First-principles data

[HSE06] GeS₄Se₄Sn₃, neutral sulfur antisite on the selenium site (site 3 of 4) in a sheet, 36-atom cell: vertical height h between the lowest and highest atoms = 3.316 Å, mean outward relaxation of the nearest neighbours around the defect = -0.004 Å, displacement d_max of the most displaced host atom = 0.029 Å
[SOGGA] Ge₃Si₅Sn₆ in Cm, #8, aluminum atom occupying a tin lattice site (site 3 of 6), 1 in 18 (remark: doubtful: it includes the strain energy of another functional's geometry): substitutional energy = 0.1 eV